r2SCAN gives ThCuGa (#194) a density of 9.59 g/cm³ and a states at Fermi level of 0.498 per eV per atom. r2SCAN gives ZnHfN2 (Pna21) a density of 8.44 g/cm³, an energy above competing phases of 56 meV/atom and a cohesive energy of 5.47 eV/atom.